r2SCAN+rVV10//rev-vdW-DF2 predicts that TiF$_{4}$* → TiF$_{3}$* + F* on the Al-terminated Al$_{3}$Ti(110) surface with 5.7 C$_{2}$H$_{5}$/nm² preadsorbed (1.4 nm² surface supercell) (remark: the same calculation in rev-vdW-DF2 missed its lab check on clean surfaces' barriers; the surface itself rearranges; the layer rearranges into a higher form than its reference, and a lower one may exist; an adsorbed state may be short-lived; the barrier may be too high, as the path starts above the reactants' lowest state; the saddle has no imaginary mode on a rigid slab) has a barrier height from the adsorbed reactant to the transition state of 0.64 eV.

r2SCAN+rVV10//rev-vdW-DF2 gives the reaction Hhfac* → hfac* + H* on Al/Cu-terminated η2-CuAl(001) (axes b < c < a) (Hhfac: hexafluoroacetylacetone (enol), hfac: hexafluoroacetylacetonate) (remark: the same calculation in rev-vdW-DF2 missed its lab check; the surface itself rearranges) a barrier height from the adsorbed reactant to the transition state of 0.78 eV and a transition-state level on the energy profile, with the gas-phase reactant as zero of -2.44 eV.

rev-vdW-DF2 predicts that the reaction HCO* → CH* + O* on Si/Ti-terminated C54-TiSi2(131) (axes a < b < c) (remark: this method missed its lab check) has a barrier height from the adsorbed reactant to the transition state of 0.88 eV.

rev-vdW-DF2 gives the reaction CH3CHC* → CH2CHC* + H* on Ir(100) (remark: this method missed its lab check) a barrier height from the adsorbed reactant to the transition state of 0.64 eV.